{"formula": "h-BN", "sg": "P6₃/mmc, hexagonal", "case": "substitutional lanthanum impurity at the boron site", "xc": "r2SCAN+rVV10", "remark": "the spin is unsure", "unpaired electrons (charge +1)": 1, "unpaired electrons (charge 0)": 0.0, "unpaired electrons (charge -1)": 1, "local moment on the La atom (charge +1, in its PAW sphere) [μB]": 0.00, "local moment on the La atom (charge -1, in its PAW sphere) [μB]": 0.21}
{"formula": "ZnInGaO₄", "sg": "R3m, rhombohedral", "case": "substitutional cadmium impurity at the gallium site", "xc": "r²SCAN", "unpaired electrons (charge 0)": 1, "unpaired electrons (charge -1)": 0.0}
{"formula": "ZrO2", "sg": "P42/nmc", "case": "interstitial Fe", "xc": "r²SCAN", "remark": "a lower state may be missing", "unpaired electrons (charge +6)": 2, "unpaired electrons (charge +4)": 2, "unpaired electrons (charge +3)": 1, "unpaired electrons (charge +1)": 3, "unpaired electrons (charge 0)": 2, "local moment on the Fe atom (charge +6, in its PAW sphere) [μB]": 1.78}